Computed values

| Crystal | System | Functional | Remark | Result |
|---|---|---|---|---|
| the Σ33 (441)[1-10] symmetric tilt grain boundary in CsCl-type NiAl | - | PBEsol + Landauer transport | the same calculation in r2SCAN missed its lab check on pure metals' clean boundaries | ASR (area-specific resistance) 0.531 fΩ m²; mean electron reflectance 35.7 %; area-normalized Landauer conductance 0.6726 ×10¹⁵ S/m² |
| the asymmetric 35.4° grain boundary (1 -4 1)/(-11 -4 5) (Σ27) in fcc Cu | - | LAK + Landauer transport | the same calculation in r2SCAN missed its lab check | ASR (area-specific resistance) 0.171 fΩ m²; mean electron reflectance 16.2 %; area-normalized Landauer conductance 0.9458 ×10¹⁵ S/m² |
| junction of (110)-oriented bcc Ta with (111)-oriented fcc Cu | written bottom/top, 10:14 surface unit cells matched, mismatch strain up to 1.6%, each crystal twisted by 9° from the previous one (close-packed rows) | PBEsol + SOC + Landauer transport | the same calculation in r2SCAN missed its lab check; an idealized interface | ASR (area-specific resistance) 0.823 fΩ m²; average electron reflection coefficient, incident from the bottom Ta 63.4 %; mean electron reflectivity seen from the upper Cu 42.4 %; area-normalized Landauer conductance 0.6424 ×10¹⁵ S/m² |
| C54 TiSi2(001)/C/C54 TiSi2(001) stack with an interfacial C coverage of 11.9 atoms/nm² | bottom layer first, close-packed atomic rows parallel, lattice parameters ordered a < b < c | LAK + Landauer transport | the same calculation in r2SCAN missed its lab check on sharp joins of pure metals; an idealized interface; a lower structure may exist | ASR (area-specific resistance) 2.47 fΩ m²; mean electron reflectance 57.3 %; area-normalized Landauer conductance 0.2316 ×10¹⁵ S/m² |